Simulation summary

Q: What does LDA give for Ta3AlC2 MAX phase?
A: The density of states N(E) averaged over approximately E_F ± 0.4 eV is 0.209 states/eV per atom.

Q: What does PBEsol give for the (10-10) facet of hexagonal close-packed Y (9.3 Å thick film)?
A: The average distance from each atom to its closest neighbor is 3.414 angstrom, the height difference between the highest and lowest nuclei in the film is 7.105 angstrom and the minimum interatomic distance is 3.379 angstrom.

Task: estimate the HSE06@PBE result for the (100) facet of ZnSiO3 (C2/m) (11.8 Å thick film).
Answer: electron affinity (EA) 4.47 eV

Q: What does PBE0@PBE give for the (110) facet of zinc-blende GaP (F-43m) (9.6 Å thick film)?
A: The theoretical E_gap is 2.23 eV.
In experiments on bulk GaP (sphalerite, F-43m), the band gap is 2.24 eV (298 K).

Task: estimate the PBEsol result for the (100) facet of KHS (P2_1/m) (8.4 Å thick film).
Answer: height difference between the highest and lowest nuclei in the film 6.091 angstrom and minimum interatomic distance 1.362 angstrom

Task: estimate the HSE06@PBE result for Ge2SiN4 (I-42d).
Answer: theoretical E_gap 3.67 eV

Q: What does rVV10 give for a 2D slab of InAl2P3 (P3m1) (2-layer stack)?
A: The density of states N(E) averaged over approximately E_F ± 0.2 eV is 0.475 states/eV per atom.

Q: What does rSCAN give for AlGaPAs (Cm) (remark: doubtful: it includes the strain energy of another functional's geometry)?
A: The E_form is -0.57 eV per atom.

Q: What does PBEsol give for InAlGa4As6 (P3m1)?
A: The ρ is 5.102 g/cm³, the average distance from each atom to its closest neighbor is 2.470 angstrom, the lattice parameter a is 4.042 angstrom, the c lattice constant is 20.02 angstrom, the average bond length from Ga to its 4 closest atoms is 2.467 angstrom and the average bond length from Al to its 4 closest atoms is 2.468 angstrom.

Task: estimate the PBEsol result for the (100) facet of ZrTiO4 (C2/m) (5.1 Å thick film) (remark: doubtful: it includes the strain energy of another functional's geometry).
Answer: surface energy γ 1.28 J m-2

Task: estimate the MACE-MPA-0+D3(BJ) (machine-learned potential) result for the (010) facet of SnGe2N4 (P2_1/m) (6.4 Å thick film).
Answer: surface energy γ 1.69 J m-2

Task: estimate the PET-OMAD-S (machine-learned potential) result for HgZnSeTe (P3m1).
Answer: VRH shear modulus G 17.75 GPa, Young's modulus (Voigt–Reuss–Hill average) 47.50 GPa, elastic stiffness coefficient c11 72.20 GPa, elastic stiffness coefficient c12 39.92 GPa, elastic stiffness coefficient c13 30.56 GPa and elastic stiffness coefficient c33 94.97 GPa

Task: estimate the PBE0 result for a 2D slab of CdMgCl4 (C2/m) (3-layer stack).
Answer: valence band maximum below the vacuum level 9.23 eV

Q: What does HSE06@PBE give for Se substituting for S (site 2 of 4) in GeSb2S4 (R3m) (1 in 16) (remark: doubtful: the step to a band edge, which was taken from another method's bands, may not hold here)?
A: The theoretical widest band gap in the vicinity of the Fermi level is 0.202 eV and the theoretical energy of the lowest unoccupied state relative to the highest occupied state is 0.202 eV.

Task: estimate the PET-OMat-S (machine-learned potential) result for the (100) surface of marcasite-type RuAs2 (Pnnm) (8.2 Å film).
Answer: surface energy γ 1.79 J m-2

Task: estimate the LDA result for the (11-20) facet of InAlAsSb (R3m) (3.9 Å thick film).
Answer: valence band maximum below the vacuum level 5.04 eV

Q: What does PET-OMat-S (machine-learned potential) give for the (11-20) facet of AgCrSeTe (R3m) (6.5 Å thick film)?
A: The surface energy γ is 0.25 J m-2.

Q: What does PET-OMat-S (machine-learned potential) give for neutral H in an interstitial position (H_i) in 2H-SiC (C-rich limit, 48-atom supercell)?
A: The formation energy is 2.65 eV.

Q: What does PBE give for an As-for-Si substitution (As_Si) (site 3 of 3) in Ge3Si (P3m1) (1/9 substitution) (remark: doubtful)?
A: The M_tot per cell is 0.353 Bohr magnetons and the largest on-site spin moment is 0.024 Bohr magnetons.

Task: estimate the PBE0@PBE result for a sheet of Y2Bi2Se3Te3 (Cm) (1 layer).
Answer: theoretical E_gap 2.72 eV

Task: estimate the PBEsol result for an Au-for-Cd substitution (Au_Cd) (site 3 of 6) in Cd6S3SeTe2 (P3m1) (1/18 substitution).
Answer: theoretical energy of the lowest unoccupied state relative to the highest occupied state 0.000 eV

Task: estimate the PBE result for N substituting for C in NbWAlC (P-6m2) (1 in 8).
Answer: ΔE_sub -0.04 eV

Q: What does SevenNet-0+D3(BJ) (machine-learned potential) give for P substituting for Sb (site 5 of 5) in Ga4Al4As3Sb5 (P1) (1 in 10)?
A: The ΔE_sub is -0.72 eV.

Q: What does PBEsol give for the (101) facet of CoNiSi4 (P4/mmm) (12.4 Å thick film)?
A: The density of states N(E) averaged over approximately E_F ± 0.2 eV is 0.274 states/eV per atom.

Q: What does PBE give for a Fe-for-Pd substitution (Fe_Pd) in PdAu (R-3m) (1/16 substitution)?
A: The lattice parameter a is 2.871 angstrom, the c lattice constant is 13.87 angstrom, the average of the 12 shortest interatomic distances from the doping site is 2.827 angstrom and the volumetric strain based on volume per atom is -0.403 %.

Q: What does PET-OMat-S (machine-learned potential) give for a neutral vacancy on the O sublattice (V_O) in cubic ReO3 (Re-rich limit, 32-atom supercell)?
A: The formation energy is 1.66 eV.

Task: estimate the revPBE+D3(BJ) result for the (010) facet of BGaAlP3 (Imm2) (7.2 Å thick film).
Answer: theoretical E_gap 0.26 eV

Q: What does PBEsol give for an Ag-for-Re substitution (Ag_Re) in Re2C (P6_3/mmc) (1/16 substitution)?
A: The density of states N(E) averaged over approximately E_F ± 0.4 eV is 0.363 states/eV per atom.

Q: What does WC give for the (100) facet of cotunnite-type BaH2 (13.3 Å thick film)?
A: The valence band maximum below the vacuum level is 4.72 eV.

Q: What does rigid-ion Morse (force field) give for the (0001) facet of Fe2O3 (R-3c) (8.9 Å thick film)?
A: The surface energy γ is 3.66 J m-2.
When Fe2O3 (R-3c) is measured, the mean surface energy is 1.357 J/m².

Task: estimate the HSE06@PBE result for the (001) facet of rock-salt PbSe (9.2 Å thick film).
Answer: valence band maximum below the vacuum level 4.65 eV

Task: estimate the LAK result for a 2D slab of NaAgBi2Cl8.
Answer: electron affinity (EA) 4.41 eV